{"formula": "unsupported (011) nanosheet comprising 8 cationic layers of orthorhombic Pca21-HfO2", "case": "polar axis c, with 1 × (O replaced by 2 F) on each face per 37 Å² cell", "xc": "r2SCAN+rVV10", "remark": "not checked against measurements; it may have no barrier to the lower form; only metastable", "cation layer 1–2 spacing (numbering from the +P face) [Å]": 1.468, "cation layer 2–3 spacing (numbering from the +P face) [Å]": 1.964, "cation layer 3–4 spacing (numbering from the +P face) [Å]": 1.703, "cation layer 4–5 spacing (numbering from the +P face) [Å]": 1.887, "cation layer 5–6 spacing (numbering from the +P face) [Å]": 1.695, "cation layer 6–7 spacing (numbering from the +P face) [Å]": 2.106}
{"formula": "vacuum-separated ZrO2 (001) slab containing 6 cation planes and constructed from the tetragonal structure (space group P42/nmc)", "case": "indexed on a 3.6 × 3.6 × 5.2 Å cell, with 1 × (O added as a peroxide) on each face per 26 Å² cell", "xc": "r2SCAN+rVV10", "remark": "not checked against measurements", "out-of-plane distance between metal-ion layers 1 and 2, numbered from each free surface and averaged over the two [Å]": 2.600, "out-of-plane distance between metal-ion layers 2 and 3, numbered from each free surface and averaged over the two [Å]": 2.613, "out-of-plane distance between metal-ion layers 3 and 4, numbered from each free surface and averaged over the two [Å]": 2.608}
{"formula": "unsupported (111) nanosheet comprising 5 cationic layers of orthorhombic Pca21-Hf0.5Zr0.5O2", "case": "polar axis c, Hf and Zr in alternate planes, with 1 × (O replaced by 2 F) on each face per 45 Å² cell", "xc": "r2SCAN+rVV10", "remark": "not checked against measurements", "cation layer 1–2 spacing (numbering from the +P face) [Å]": 2.916, "cation layer 2–3 spacing (numbering from the +P face) [Å]": 2.977, "cation layer 3–4 spacing (numbering from the +P face) [Å]": 2.978, "cation layer 4–5 spacing (numbering from the +P face) [Å]": 2.985}